First-principles data

Formula & Space group & System & Method & Remark & Result \\
\hline
orthorhombic Mo$_3$WTe$_8$ & Imm2, orthorhombic & biaxially strained by +1.5% in the (010) plane & DFT-HSE06 & - & calculated smallest direct gap 1.192 eV \\
monoclinic Sc$_2$Cu$_2$STe$_3$ & C2, monoclinic & - & optPBE-vdW & - & volume 23.9 Å³ per atom \\
tetragonal Pd$_3$Sc$_2$Mg & P4/mmm, tetragonal & +1.2% strain applied along the [110] axis & DFT-HSE06 & without LO-TO splitting & top optical phonon 278 cm⁻¹ \\
TaPtAl & Imma & - & optPBE-vdW & - & volume 15.9 Å³ per atom \\
Al2PAs & R-3m & - & PET-OMat-S (machine-learned potential) & - & shear modulus (Hill average) 47.96 GPa; Young's modulus (Hill average) 122.0 GPa; elastic constant C11 155.3 GPa; elastic constant C12 58.01 GPa; elastic constant C13 59.25 GPa; elastic constant C33 141.8 GPa \\
cubic CuLi$_3$ & Fm$\bar{3}$m, cubic & - & r²SCAN+D3(BJ)-ATM & - & volume 14.6 Å³ per atom \\
tetragonal B$_4$P$_2$NSb & P$\bar{4}$m2, tetragonal & - & DFT-HSE06 & - & energy of formation 0.08 eV per atom \\
BaCaW2O8 & I-4m2 & - & DFT-HSE06 & - & energy of formation -2.61 eV per atom \\
rhombohedral ScAg$_2$NaCl$_6$ & R$\bar{3}$, rhombohedral & - & DFT-HSE06 & doubtful: the cell may not be fully relaxed & calculated band gap 4.65 eV \\
tetragonal Cs$_2$WO$_4$ (cesium tungstate) & I$\bar{4}$2m, tetragonal & - & MACE-MPA-0 (machine-learned potential) & - & shear modulus (Hill average) 2.56 GPa; Young's modulus (Hill average) 7.14 GPa; elastic constant C11 18.26 GPa; elastic constant C12 9.77 GPa; elastic constant C13 8.91 GPa; elastic constant C33 11.79 GPa \\
wurtzite magnesium selenide & - & biaxially strained by +2.4% in the (10$\bar{1}$0) plane & DFT-PBEsol & - & lowest optical phonon at the zone centre (negative if imaginary) 53.47 cm⁻¹; mean lattice thermal conductivity at 300 K 17.75 W/(m K); lattice thermal conductivity across the c axis at 300 K 17.03 W/(m K); lattice thermal conductivity along the c axis at 300 K 19.21 W/(m K); mean lattice thermal conductivity at 300 K with a single isotope of each element 19.07 W/(m K) \\
triclinic PtMnO$_4$ & P$\bar{1}$, triclinic & - & rVV10 & - & bulk modulus 76 GPa \\